formula & symmetry & functional & volume per atom [Å3/atom] \\
\hline
orthorhombic TiFePt2 & Fmmm, orthorhombic & BEEF-vdW & 14.8 \\